| crystal | theory | average on-site IFC (Be) [N/m] | average on-site IFC (Mn) [N/m] | average on-site IFC (Si) [N/m] | average on-site IFC (O) [N/m] | average on-site IFC (S) [N/m] |
|---|---|---|---|---|---|---|
| helvine (Be3Mn4Si3O12S) | r²SCAN+U | 257 | 152 | 755 | 328 | 121 |